First-principles data

Sc₄Os₇Ge₆ (space group Im3̄m, #229), Ta replacing Sc, 1-in-8 replacement by DFT-r2SCAN → lattice parameter along the a axis 8.136 Å, doped-site bond distance d_avg, averaged over the 12 nearest neighbours 2.865 Å, lattice volume change on a per-atom basis -0.038 %
YPtPdIn (space group F4̄3m, #216), Zn replacing Pt, 1-in-8 replacement by DFT-PBEsol → density of electronic states g(E) within roughly 0.4 eV on either side of the Fermi level 0.474 states/eV per atom
SnAl₂O₄ (space group Ama2, #40), neutral O vacancy (site 1 of 3), relative to the pure elements, supercell of 42 atoms by DFT-r2SCAN → E_form 6.11 eV
SrMoO3 (space group Imma) by PBEsol+DMFT → largest screened d-shell local moment in the paramagnetic phase 0.431 Bohr magnetons, instantaneous d-shell moment (maximum over sites) 1.749 Bohr magnetons, quasiparticle mass renormalization 1.455
Zr2TiC (space group P-6m2), B substituting for C, 1 in 8 by DFT (LDA) (remark: doubtful: the average over energy may be far from the value at the Fermi level itself, and can even change the other way) → density of electronic states g(E) within roughly 0.4 eV on either side of the Fermi level 0.885 states/eV per atom
La₂ScRh₄P₃ (space group P4̄m2, #115), neutral La self-interstitial, relative to the pure elements, supercell of 30 atoms by DFT-r2SCAN → E_form 4.67 eV
Sc2S2Te (space group Immm), (010) surface, 12.6 Å film by rev-vdW-DF2 (remark: doubtful: it includes the strain energy of another functional's geometry) → surface energy γ 0.54 J m-2
Ru₃PtAl₄ (112̄0) surface (space group R3̄m, #166), 4.2 Å slab by r2SCAN+SOC → density of electronic states g(E) within roughly 0.2 eV on either side of the Fermi level 1.107 states/eV per atom
Cu₆InSi (space group Pmm2, #25), neutral Cu vacancy (site 3 of 4), relative to the pure elements, supercell of 32 atoms by DFT-HSE06 (remark: doubtful: it includes the strain energy of another functional's geometry) → E_form 0.67 eV
YHf₂N₃ (space group P3̄m1, #164) by DFT-r2SCAN → density of electronic states g(E) within roughly 0.2 eV on either side of the Fermi level 0.239 states/eV per atom
La3Rh2C2N3 (space group I4/mmm) by r2SCAN+SOC → density of electronic states g(E) within roughly 0.4 eV on either side of the Fermi level 0.264 states/eV per atom
HfNbSn (space group I4/mmm) by vdW-DF-cx (remark: doubtful: it includes the strain energy of another functional's geometry) → E_form -0.30 eV per atom
Pt₆Cu₅Al (010) surface (space group Cmmm, #65), 5.9 Å slab by DFT-r2SCAN → density of electronic states g(E) within roughly 0.2 eV on either side of the Fermi level 0.631 states/eV per atom
CdSnSe₂ (space group P1̄, #2), neutral Sn vacancy (site 2 of 2), 24 atoms per supercell by DFT-HSE06 → calculated energy gap between occupied and unoccupied states 0.000 eV
MnAg₃Se₄ (space group I4̄2m, #121) by MACE-MPA-0 (machine-learned potential) → bulk modulus 49 GPa
Al₅P₂As₃ (100) surface (space group C2, #5), 4.4 Å slab by vdW-DF-cx → electron affinity χ 4.76 eV
Zr10AlSnSb4 (space group I422) by DFT (LDA) → density of electronic states g(E) within roughly 0.4 eV on either side of the Fermi level 0.773 states/eV per atom
La₄CoTe₂ (100) surface (space group I4/mmm, #139), 4.8 Å slab by DFT-r2SCAN → average nearest-neighbour interatomic distance 2.832 Å, z_max − z_min of the slab's atomic positions 3.482 Å, smallest interatomic separation 2.497 Å
Mg2HgZnSe4 (space group I-42m), (100) surface, 8.9 Å film by DFT-PBEsol → ionization energy 5.62 eV
Li₂Mg₄Ni₂Ag (space group Cm, #8) by DFT-r2SCAN → density of electronic states g(E) within roughly 0.4 eV on either side of the Fermi level 0.432 states/eV per atom, mixing energy relative to Mg₆Ni₂Ag and Li₆Ni₂Ag in the P3̄m1 structure -22.13 meV/atom
K2VCl3F (space group Immm), (010) surface, 7.3 Å film by LDA+U (remark: not the ground state) → calculated VBM–CBM gap 1.52 eV
ZrIrIn₅ (space group P4/mmm, #123), neutral In vacancy (12-fold site), 28 atoms per supercell by r2SCAN+SOC → density of electronic states g(E) within roughly 0.4 eV on either side of the Fermi level 0.374 states/eV per atom
cobalt(II) telluride (space group P4/nmm, #129), Br replacing Te, 1-in-16 replacement by r2SCAN+rVV10+SOC (remark: doubtful: it includes the strain energy of another functional's geometry) → substitution energy 0.36 eV
Mg₂Au₉ (space group P1̄, #2), neutral Au vacancy (site 1 of 5), 33 atoms per supercell by DFT-PBEsol → density of electronic states g(E) within roughly 0.4 eV on either side of the Fermi level 0.271 states/eV per atom